First-principles data

bare W(110) surface, ordered monolayer of the phosphonic acid C11H23O3P (R-PO(OH)2 → RPO3H* + ½ H2, R = undec-10-enyl), surface density 3.54 molecules per nm², 1 in each cell by rev-vdW-DF2 (remark: this kind of calculation missed its lab check; such changes were mostly too negative) -> work function shift ΔΦ on coating -1.99 eV